First-principles data

We ran DFT-LDA on ordered ZnTe$_{0.5}$Se$_{0.5}$ (space group P$\bar{4}$m2, No. 115) and found that its energy relative to the composition-weighted average of ZnSe and ZnTe in their F$\bar{4}$3m forms is 24.55 meV/atom.